{"compound": "NaMnInF6", "space_group": "P42nm", "method": "r²SCAN+U shifted to the HSE06 gap", "real part of the refractive index at 589 nm with the electric field perpendicular to c": 1.46, "refractive index at 589 nm for light polarized along c": 1.48}
{"compound": "NiMgLa₂Ca", "space_group": "P4/mmm", "method": "r²SCAN", "magnitude of C_Q(La) [MHz]": 18.9, "position of the highest-frequency peak in the lanthanum NQR spectrum [MHz]": 4.04, "V_zz at the Mg nucleus [×10²¹ V/m²]": -2.90, "EFG asymmetry parameter η at the Mg site": 0.00, "magnitude of C_Q(Mg) [MHz]": 14.0, "position of the highest-frequency peak in the magnesium NQR spectrum [MHz]": 4.19}
{"compound": "Sr₂CuB₂O₆", "space_group": "C2/m", "method": "r²SCAN", "stiffness coefficient c11 [GPa]": 64.5, "stiffness coefficient c12 [GPa]": 57.3, "stiffness coefficient c13 [GPa]": 41.7, "stiffness coefficient c22 [GPa]": 318, "stiffness coefficient c23 [GPa]": 69.8, "stiffness coefficient c33 [GPa]": 172}
{"compound": "NbHfC", "space_group": "Pmn2₁", "method": "r²SCAN", "bulk modulus [GPa]": 208}
{"compound": "KTeOF₃", "space_group": "P2₁", "method": "r²SCAN", "electron effective mass m* [mₑ]": 2.90}
{"compound": "Pt₆MnLa₂B", "space_group": "R3̄m", "method": "r²SCAN", "maximum integrated spin magnetization within an atomic sphere [μB]": 3.92}
{"compound": "Ga₄ZnAu", "space_group": "P222", "method": "r²SCAN", "interband part of Im ε(ω) at a photon energy of 3 eV": 11, "interband part of Im ε(ω) at a photon energy of 5 eV": 3.0}
{"compound": "Mo₂W", "space_group": "Cmcm", "method": "r²SCAN", "plasma frequency ω_p [eV]": 7.79, "square root of the mean-square Fermi velocity [×10⁵ m/s]": 8.68, "product of electrical resistivity ρ and carrier mean free path λ [×10⁻¹⁶ Ω m²]": 7.43, "ω_p,min [eV]": 7.66, "highest plasma frequency ω_p in any direction [eV]": 7.97, "resistivity scaling figure of merit ρλ for the best axis [×10⁻¹⁶ Ω m²]": 6.83}
{"compound": "SnZnCa", "space_group": "P6₃/mmc", "method": "r²SCAN", "bulk modulus [GPa]": 47}
{"compound": "Pd₂BiLiO₄", "space_group": "P4/nmm", "method": "r²SCAN shifted to the HSE06 gap", "long-wavelength limit of the optical refractive index n_∞": 2.70, "optical dielectric constant": 7.29, "index of refraction at 589 nm": 3.01, "long-wavelength refractive-index anisotropy": 0.183, "birefringence at 589 nm": 0.287, "optical absorption edge at 1 μm⁻¹ (direct transitions only) [eV]": 2.25}
{"compound": "Zr3Rh2Sn3", "space_group": "P-62m", "system": "119Sn Mössbauer spectrum", "method": "r²SCAN", "δ_IS (Sn, rel. to CaSnO₃ or SnO₂) [mm/s]": 1.81, "quadrupolar splitting for Sn [mm/s]": 0.89, "V_zz at the Sn nucleus [×10²¹ V/m²]": -10.5, "EFG asymmetry parameter η at the Sn site": 0.34}
{"compound": "RbOs2O8", "space_group": "P-1", "method": "r²SCAN+rVV10", "electronic density of states N(E_F) with SO coupling [per eV per atom]": 0.38, "binding energy per atom relative to free atoms (SOC included) [eV atom⁻¹]": 4.88}
{"compound": "Fe₂Nd₂O₃Se₂", "space_group": "I4/mmm", "method": "r²SCAN", "spacing between the uppermost valence band and the next one of like spin [eV]": 0.18}
{"compound": "SrAmTiO4", "space_group": "I4mm", "method": "HSE06", "largest unsigned sphere-projected magnetic moment among americium sites [μB]": 6.07}
{"compound": "C₂₀H₂₈MnNa₂O₂₆", "space_group": "C2/m", "method": "r²SCAN+U+rVV10", "per-atom electron population of the occupied Mn(3d) states": 5.2, "mean energy of the filled manganese 3d states measured from the valence band edge [eV]": -1.74, "per-atom electron population of the occupied H(1s) states": 0.4, "mean energy of the filled hydrogen 1s states measured from the valence band edge [eV]": -7.87, "per-atom electron population of the occupied C(2p) states": 2.3, "mean energy of the filled carbon 2p states measured from the valence band edge [eV]": -6.07}
{"compound": "Li2TiN2", "space_group": "P-3m1", "method": "r²SCAN shifted to the HSE06 gap", "long-wavelength limit of the optical refractive index n_∞": 2.82, "optical dielectric constant": 7.93, "index of refraction at 589 nm": 3.16, "long-wavelength refractive-index anisotropy": 0.431, "birefringence at 589 nm": 0.650, "optical absorption edge at 1 μm⁻¹ (direct transitions only) [eV]": 2.60}